First-principles data

Compound & Symmetry & System & Method & Remark & Result \\
\hline
Cs4HgP2 & R-3m & - & r2SCAN & - & lattice parameter along the a axis 6.218 Å; lattice parameter c 28.39 Å \\
CaIn6Ga & P4/mmm & neutral B in an interstitial position, cell size N_atoms = 32 & HSE06 & - & average DOS within approximately ±0.4 eV of the Fermi level 0.386 states/eV per atom \\
YCuSTe & P2_1/c & - & PBEsol & - & formation energy -1.22 eV/atom \\
Ni6TiSi3Ge & Amm2 & - & LDA & doubtful: it includes the strain energy of another functional's geometry & formation energy -0.62 eV/atom \\
Y3Au2Zn & - & (110) film, about 13 Å thick & HSE06 & - & work function φ 3.45 eV \\
(100) BaNi3P2 surface & C2/m & 6.6 Å thick film & MS-B86bl & - & average DOS within approximately ±0.2 eV of the Fermi level 0.606 states/eV per atom \\
Ni2Ag2In5Bi & P3m1 & - & r2SCAN & - & formation energy 0.00 eV/atom \\
BaAu2GeTe4 & I222 & (010) surface, 15.9 Å film & r2SCAN & - & electron affinity χ 4.71 eV \\
Ba5V5O14 & P-3m1 & - & AM05 & - & average DOS within approximately ±0.4 eV of the Fermi level 0.382 states/eV per atom; electron spin polarization in an energy window around EF 40.48 %; highest spin moment of any atom 1.675 Bohr magnetons \\
SrPd6Si4 & P-6m2 & Pt incorporated on the Pd sublattice (12-fold site), substituted fraction x = 1/18 & r2SCAN & - & lattice parameter along the a axis 7.078 Å; lattice parameter c 3.991 Å; avg. dopant–NN distance (12 neighbors) 2.818 Å; ΔV/V (per-atom volumes) 0.008 % \\
NbSi7C8 & P-4m2 & Al incorporated on the Si sublattice (site 3 of 3), substituted fraction x = 1/14 & N12 & - & average DOS within approximately ±0.4 eV of the Fermi level 0.212 states/eV per atom \\
NbSi4C5 & P3m1 & Fe incorporated on the Nb sublattice, substituted fraction x = 1/7 & r2SCAN & - & lattice parameter along the a axis 3.115 Å; lattice parameter c 13.11 Å; avg. dopant–NN distance (4 neighbors) 2.014 Å; ΔV/V (per-atom volumes) -0.871 % \\
(100) CeCu2Si2 surface & I4/mmm & 8.1 Å thick film & PBEsol & - & surface energy per unit area 1.86 J/m2 \\
Pb5Sn3S4Se4 & Pmm2 & Ga incorporated on the Sn sublattice (site 3 of 3), substituted fraction x = 1/6 & HSE06 & - & calculated energy gap between occupied and unoccupied states 0.000 eV \\
ZrTi3N & Pm-3m & neutral Zr vacancy, 35-atom cell & HSE06 & - & average DOS within approximately ±0.4 eV of the Fermi level 0.673 states/eV per atom \\
ScAuSn & P63mc & (10-10) surface, 15.7 Å film & AM05 & doubtful: it includes the strain energy of another functional's geometry & surface energy per unit area 1.50 J/m2 \\
Al3Sb2As & Cmcm & - & r2SCAN & - & formation energy -0.08 eV/atom \\
(10-11) Ni2Se3 surface & R-3c & 7.5 Å thick film & PBEsol & - & average DOS within approximately ±0.2 eV of the Fermi level 0.717 states/eV per atom \\
(001) TaVB3 surface & Cmcm & 4.6 Å thick film & PBEsol & - & work function φ 4.88 eV \\
Pd6NiCu & C2/m & neutral vacant Pd site (next to 3 Cu, 1 Ni and 8 Pd), cell size N_atoms = 32 & BEEF-vdW & doubtful & M_tot per cell 8.714 Bohr magnetons \\
RaCd2P2 & I4/mmm & - & PET-MAD-S 1.6 (machine-learned potential) & without LO-TO splitting & highest phonon wavenumber at q = 0 (without LO–TO splitting) 264 cm⁻¹ \\
ordered Ge0.5Si5.5C & Cm & - & LDA & - & average DOS within approximately ±0.4 eV of the Fermi level 0.064 states/eV per atom \\
Ca3Mg4 & I4/mmm & - & SevenNet-l3i5 (machine-learned potential) & - & average volume per atom 30.6 Å3/atom \\
HfZr3CN2 & C2 & - & LDA & - & average DOS within approximately ±0.4 eV of the Fermi level 0.514 states/eV per atom \\
Hf2Nb7C6 & P1 & - & PBEsol & - & ρ 9.170 g/cm³; mean NN distance 2.176 Å; lattice parameter along the a axis 5.482 Å; unit-cell parameter b 5.485 Å; lattice parameter c 7.722 Å; average nearest-neighbor distance around Hf (CN = 3) 2.247 Å \\
CaY2AlO & P4/mmm & neutral vacant O site, 30-atom supercell, elemental reference states & SevenNet-0 (machine-learned potential) & - & formation energy 7.03 eV \\
Nb2W2Mo3 & C2/m & (001) surface, 14.1 Å film & r2SCAN & - & mean NN distance 2.662 Å; separation of the film's two opposite outermost atomic planes 12.84 Å; shortest interatomic distance d_min 2.515 Å \\
(11-20) ordered Cd0.4Hg0.2Zn0.4Se surface & R3m & 6.3 Å thick film & HISS & - & calculated energy band gap 2.56 eV \\
tetradymite-type Sb2SeTe2 & - & Ti incorporated on the Sb sublattice, substituted fraction x = 1/14 & HSE06+D3(BJ) & - & highest spin moment of any atom 0.830 Bohr magnetons \\
(110) Mn2IrAl surface & F-43m & 4.1 Å thick film & HSE06 & doubtful: it includes the strain energy of another functional's geometry & surface energy per unit area 1.51 J/m2 \\
Cd2Zn5Te7 & P1 & Hg incorporated on the Zn sublattice (site 2 of 5), substituted fraction x = 1/10 & r²SCAN+D3(BJ)-ATM+SOC & doubtful: it includes the strain energy of another functional's geometry & substitutional energy 0.69 eV \\
(001) Mo2As3 surface & P2_1/m & 8.6 Å thick film & r2SCAN & - & mean NN distance 2.472 Å; separation of the film's two opposite outermost atomic planes 8.068 Å; shortest interatomic distance d_min 2.428 Å \\